compound; symmetry; case; functional; average outward movement of the atoms coordinating the defect site [Å]; maximum host-atom displacement [Å]
ReSTe; I-4m2, tetragonal; neutral antisite Te on the Re sublattice (TeRe), 24-atom cell; DFT (PBEsol); -0.142; 0.434
B20 AlPt; P2_13, cubic; neutral vacancy on the Pt sublattice (VPt), 32-atom cell; DFT (r2SCAN); -0.034; 0.095